First-principles data

HSE06 (relaxed in HSE06) predicts that a single N-for-O substitution in a low-density model of amorphous InGaZnO4 at 5.24 g/cm³ (E_F at the CB minimum, chemical potentials set to half the N2 and O2 energies, oxygen site previously 1.91 Å from Ga, 1.95 Å from Zn and 2.17 Å from In) (remark: a learned potential made the glass; not checked against measurements, and a related check on crystals missed; one site in one model) has a formation energy (charge +1) of 6.26 eV, a formation energy (charge 0) of 4.43 eV and a formation energy (charge -1) of 3.29 eV.
transition-state theory on rev-vdW-DF2//r²SCAN+rVV10 predicts that the reaction O-H* + SiH3Cl → O-SiH3* + HCl on a-SiO2 with an OH site density of 4.1 sites/nm² (1.45 nm² supercell, gas pressure 10 Pa) (remark: this method missed its lab check on sticking probabilities; one patch of a glass that a learned potential made; the adsorbed and transition states count from slightly different forms of the surface; the reference surface relaxed to a lower form; the slab has a lower form) has a Arrhenius activation energy of the reaction from the adsorbed state (250 °C) of 1.01 eV and a log10 of the rate constant of the reaction from the adsorbed state in s⁻¹ (250 °C) of 1.6.